{"formula": "CH₃CH(CH₃)OH* → CH₃CH(CH₃)O* + H* on Mo(110)", "xc": "harmonic transition-state theory on RPBE//rev-vdW-DF2", "log10 of the forward rate constant in s⁻¹ at 200 °C": 10.8, "log10 of the forward rate constant in s⁻¹ at 300 °C": 11.2, "log10 of the forward rate constant in s⁻¹ at 400 °C": 11.5, "log10(k_rev/s⁻¹) at 300 °C, per site at unit coverages": -1.2, "log10 of the reactive sticking coefficient at 300 °C": -5.0}